DFT results

compound	space group	system	functional	S Bader charge q (ground state) [e]
alpha-quartz SiO2	P3221	S on O's site next to interstitial H, charge +1, atom: S with 1 H at 1.37 Å, 2 Si at 2.17 to 2.19 Å and 1 O at 2.80 Å, part of the defect	DFT (r2SCAN)	-0.86